DFT results

Task: estimate the HSE06 result for RbZrS$_2$F (P2$_1$/m, #11).
Answer: calculated bandgap 2.63 eV

Task: estimate the HSE06 result for LiLaS2 (R-3m).
Answer: calculated bandgap 2.93 eV

Q: What does HSE06 give for MgGa2Ge2O8 (Cmce)?
A: The calculated bandgap is 4.10 eV.

Q: What does r²SCAN give for NaAuGa (Imm2, #44)?
A: The calculated bandgap is 0.00 eV.